Simulation summary

Compound; System; Method; Remark; Result
uncovered (0001) face of cobalt; "surface Co atom (bonded to 2 H and 9 Co; 0.1 Å above the adsorbate-free surface's top heavy atom) beside reacted AsH3 (split into As (on Co) and 3 × H (on Co)), adsorbate coverage of 1.19 per nm²"; r2SCAN ΔSCF on r2SCAN+rVV10 geometries; "its lab check passed, but had no case like this; other products may be lower; about the mean of a spin-split line"; "Co 2p3/2 CLS relative to the substrate component -0.01 eV; initial-state component of the Co 2p3/2 binding energy shift with respect to the substrate line -0.04 eV; Co 2p3/2 final-state shift vs. the substrate line 0.03 eV"
bare CoSi2(111), ending in a Si-Co-Si trilayer; "surface Co atom (bonded to 7 Si, and to Si of the adsorbate; 0.4 Å below the adsorbate-free surface's top heavy atom) beside intact adsorbed SiH2(NMe2)2, coverage 0.91 per nm²"; PBEsol ΔSCF on r2SCAN+rVV10 geometries; "its lab check passed, but had no case like this; partly dissociated, with a bond stretched by over 18%"; Co 2p3/2 CLS relative to the substrate component 0.09 eV